Simulation summary

When a (001) slab of NiCu (C2/m) (thickness t = 11.5 Å) is calculated with PBEsol, the DOS near E_F (about ±0.2 eV) is 1.187 states/eV per atom, the spin polarization near the Fermi level is -24.71 % and the highest spin magnetic moment among all atomic sites is 0.257 Bohr magnetons. We ran WC on the (110) surface of Zr3Ti2Ag (P4/mmm) (4.3 Å film) and found that its DOS near E_F (about ±0.2 eV) is 1.156 states/eV per atom. When a (001) slab of SrMg6La5 (t_film ≈ 8 Å, surface ∥ parent {110}_cubic) is calculated with optB88-vdW (remark: doubtful), the DOS near E_F (about ±0.2 eV) is 1.292 states/eV per atom. When a (110) slab of YScAgZn (F-43m) (thickness t = 9.8 Å) is calculated with r2SCAN, the DOS near E_F (about ±0.2 eV) is 0.706 states/eV per atom. When a (110) slab of Pd2Ag2Al (I4/mmm) (thickness t = 8.2 Å) is calculated with r2SCAN+SOC (remark: doubtful), the DOS near E_F (about ±0.2 eV) is 0.253 states/eV per atom. When RhPd (P-3m1) is calculated with r2SCAN+SOC, the DOS near E_F (about ±0.2 eV) is 1.808 states/eV per atom and the average v_F is 2.668 10⁵ m/s. When ZrTiN (Pmmn) is calculated with optB86b-vdW, the DOS near E_F (about ±0.2 eV) is 0.777 states/eV per atom. When a (10-11) slab of Nb6Cr7 (R-3m) (thickness t = 4.2 Å) is calculated with PBEsol, the DOS near E_F (about ±0.2 eV) is 1.396 states/eV per atom. When a sheet of TaMoTe4 (Pmn21) (2 layers) is calculated with MS-PBEl, the DOS near E_F (about ±0.2 eV) is 0.431 states/eV per atom. When a (100) slab of CaY2Zn2 (P4/mbm) (thickness t = 12.3 Å) is calculated with HSE06, the DOS near E_F (about ±0.2 eV) is 0.827 states/eV per atom. We ran r2SCAN on the (11-20) surface of Rh3Co4 (R-3m) (3.9 Å film) and found that its DOS near E_F (about ±0.2 eV) is 0.960 states/eV per atom, its spin polarization near the Fermi level is -53.43 % and its highest spin magnetic moment among all atomic sites is 2.245 Bohr magnetons. We ran r2SCAN on a (110) slab of CsCl-type ScAg (thickness t = 12.0 Å) and found that its DOS near E_F (about ±0.2 eV) is 0.826 states/eV per atom. When a (11-20) slab of Sc3O (P6322) (thickness t = 11.1 Å) is calculated with PBEsol, the DOS near E_F (about ±0.2 eV) is 1.291 states/eV per atom. We ran HSE06 on a (101) slab of Pd4Si (P4/nbm) (thickness t = 9.1 Å) and found that its DOS near E_F (about ±0.2 eV) is 0.288 states/eV per atom. When the (100) surface of YCu2Ga2 (P4/nmm) (8.1 Å film) is calculated with r2SCAN+SOC (remark: doubtful), the DOS near E_F (about ±0.2 eV) is 0.449 states/eV per atom. We ran LDA on a (11-20) slab of Ge3Si6C (R3m) (thickness t = 7.5 Å) (remark: doubtful: the cells may differ in a second way, such as a distortion that only some of them made, so their differences needn't come from the stated change) and found that its DOS near E_F (about ±0.2 eV) is 0.236 states/eV per atom. When a two-dimensional structure of TaWSe4 (Pmma) (1L nanosheet) is calculated with HSE06, the DOS near E_F (about ±0.2 eV) is 0.350 states/eV per atom. We ran PBEsol on the (100) surface of Zr2Co2Sn (P4/mbm) (10.6 Å film) and found that its DOS near E_F (about ±0.2 eV) is 0.732 states/eV per atom. When a (10-10) slab of Mn2Ge (P63/mmc) (thickness t = 3.6 Å) is calculated with HSE06, the DOS near E_F (about ±0.2 eV) is 0.326 states/eV per atom, the spin polarization near the Fermi level is 31.95 % and the highest spin magnetic moment among all atomic sites is 4.157 Bohr magnetons. We ran HSE06 on ordered Ba0.5Ca0.5 (P4/nmm) and found that its DOS near E_F (about ±0.2 eV) is 0.755 states/eV per atom and its average v_F is 2.788 10⁵ m/s. When a (10-10) slab of Ti6Bi2P (~12 Å thick, indexed on the ordered crystal's axes, outermost Ti replaced by Ta) is calculated with TASK, the DOS near E_F (about ±0.2 eV) is 0.615 states/eV per atom. We ran HSE06 on FeCoGaSi (F-43m) and found that its DOS near E_F (about ±0.2 eV) is 0.332 states/eV per atom and its average v_F is 2.077 10⁵ m/s. When a (100) slab of Ti2VSi2 (P4/mbm) (thickness t = 6.4 Å) is calculated with vdW-DF2, the DOS near E_F (about ±0.2 eV) is 1.149 states/eV per atom, the spin polarization near the Fermi level is -1.98 % and the highest spin magnetic moment among all atomic sites is 0.678 Bohr magnetons. We ran HSE06 on a (10-10) slab of ZrCu2Sn (P63/mmc) (thickness t = 3.7 Å) and found that its DOS near E_F (about ±0.2 eV) is 0.212 states/eV per atom.